Simulation summary

Compound & Symmetry & System & Theory & Remark & Result \\
\hline
TiNbAl6 & Cmme & at 2 GPa & DFT-r2SCAN & - & volume 15 Å³/atom \\
Al₃Tl₂In₂Sb₇ & R3m, No. 160 & - & PET-OMat-S (machine-learned potential) & - & second-order elastic constant C44 16.10 GPa; Poisson's ratio (Voigt–Reuss–Hill average) 0.297; longitudinal acoustic velocity (polycrystalline average) 3.419 km s⁻¹; polycrystalline shear wave velocity 1.837 km s⁻¹; Debye temperature (elastic) 187.9 K \\
H3CdSI3 & P1 & - & PET-MAD-S 1.6+D3(BJ) (machine-learned potential) & - & G_VRH 4.48 GPa; E_Hill 11.82 GPa; Poisson's ratio (Voigt–Reuss–Hill average) 0.319 \\
Sc2YAlN4 & P4mm & - & HLE17 & - & reciprocal of the direction-averaged inverse hole effective mass 0.464 m_0 \\
RuPuB₄ & Cmmm, No. 65 & +3% uniaxial strain along [010] & DFT-r2SCAN & not the ground state & volume 10 Å³/atom \\
NiCoFe₅ & Cm, No. 8 & -3% biaxial strain in the (100) plane & MEAM (force field) & - & volume 12 Å³/atom \\
Ca2NbO3 & C2/m & - & PET-OMat-S (machine-learned potential) & - & G_VRH 72.97 GPa; E_Hill 182.8 GPa; largest normal-mode wavenumber at the simulation cell's Brillouin-zone center 444.9 cm⁻¹; Poisson's ratio (Voigt–Reuss–Hill average) 0.252; longitudinal acoustic velocity (polycrystalline average) 6.765 km s⁻¹; polycrystalline shear wave velocity 3.893 km s⁻¹ \\
PbZrO₃ (PZO) & Amm2, No. 38 & +4.5% shear strain between [100] and [010] & DFT-HSE06 & - & electron band mass 0.35 m_0 \\